First-principles data

When the 2D heterostructure PtSeS/PtTeS is calculated with r2SCAN+rVV10, the interfacial binding energy (E<sub>b</sub>) is 15.44 meV/Å², the vertical distance between the layers is 3.223 Å and the interfacial dipole is -0.097 eV.